Simulation summary

Compound; Symmetry; Method; Remark; ΔE_f [eV/atom]
CdMnTe2; P4/mmm, no. 123; DFT-PBEsol; not the ground state; -0.06